Computed values

compound & symmetry & case & method & DOS within ~0.2 eV of E$_{F}$ [states/eV per atom] \\
\hline
WMo6 & R-3 & (11-20) surface, 11.7 Å film & PBEsol & 0.725 \\